DFT results

| Crystal | Symmetry | System | Theory | Remark | Result |
|---|---|---|---|---|---|
| ordered WSi1.5Ge0.5 | Amm2 | - | r²SCAN | - | electronic density of states near the Fermi level (within about 0.4 eV) 0.328 states/eV per atom |
| Cu7Al3(110) surface | C2/m | thickness t = 3.6 Å | r²SCAN | - | electronic density of states near the Fermi level (within about 0.2 eV) 0.446 states/eV per atom |
| Ir5Co4 | I4/mmm | (110) surface, 11.0 Å film | HSE | not the ground state | electronic density of states near the Fermi level (within about 0.2 eV) 0.509 states/eV per atom; spin polarization around the Fermi energy 18.48 %; maximum local spin moment 2.443 Bohr magnetons |
| PdTl2Cl6 | Fm-3m | - | MACE-MPA-0 (machine-learned potential) | - | E_form -0.86 eV/atom |
| MgPd5Al4(110) surface | P4/mmm | thickness t = 8.6 Å | GGA-PBEsol | - | computed E_g 0.00 eV |
| WPd6In | P4/mmm | neutral W vacancy, 32-atom cell | DFT-LDA | - | electronic density of states near the Fermi level (within about 0.4 eV) 0.451 states/eV per atom |
| IrPt2B2(001) surface | C2/m | thickness t = 10.8 Å | GGA-PBEsol | - | electronic density of states near the Fermi level (within about 0.2 eV) 0.368 states/eV per atom |
| LiBC | P63/mmc | (11-20) surface, 8.2 Å film | revTPSS | - | computed E_g 1.27 eV |
| Pt4Cu5Al(100) surface | P-1 | thickness t = 8.4 Å | HSEsol | - | computed E_g 0.00 eV |
| SrAuGa2Sn(100) surface | Imm2 | thickness t = 8.7 Å | AM05 | doubtful | electronic density of states near the Fermi level (within about 0.2 eV) 0.517 states/eV per atom |
| RbNa2AuO2(001) surface | Pnnm | thickness t = 10.1 Å | HISS+SOC | - | ionisation energy 4.11 eV |
| ordered In0.25Ga0.75Te0.25Se0.75 | P1 | arsenic substitutional on selenium (site 6 of 6), 1 out of 12 | HSE06+D3(BJ) | doubtful | total spin magnetic moment of the cell 0.500 Bohr magnetons; maximum local spin moment 0.133 Bohr magnetons |
| La4Bi2AsN2 | C2/m | - | GGA-PBEsol | - | V/N 30.0 Å^3/atom |
| FeIr5(010) surface | Cm | thickness t = 4.1 Å | PBEsol+DMFT | - | computed E_g 0.00 eV |
| Nb5CuO6 | P4/mmm | widely separated impurity pair | r²SCAN | doubtful: it includes the strain energy of another functional's geometry | pair binding energy (negative = bound) -0.514 eV |
| Pd11PtAl4 | Amm2 | - | GGA-PBEsol | - | V/N 14.3 Å^3/atom |